Simulation summary

HfCoSi in Pnma, orthorhombic, Si_Hf^0, 24-atom supercell, referenced to the pure elements / DFT (r2SCAN) / energy of formation: 3.39 eV
ZrMnZnCu3 in R3m, rhombohedral / PBEsol+DMFT / largest screened d-shell local moment in the paramagnetic phase: 3.358 μB / largest instantaneous d-electron local moment: 3.521 μB